bare MgO (100) substrate, surface Mg atom (bonded to 5 O, and to Cl of the adsorbate; 0.1 Å above the adsorbate-free surface's top heavy atom; one of 2 alike) beside the adsorbed product of the step Si2Cl6 → SiCl3* + SiCl3* (SiCl3 = trichlorosilyl), areal coverage of 0.71 per square nanometer by HSE06 ΔSCF on r2SCAN+rVV10 geometries (remark: its lab check passed, but had no case like this; the product may have lower forms) → core-level Mg 2p3/2 binding-energy shift (relative to the substrate's own line) 0.59 eV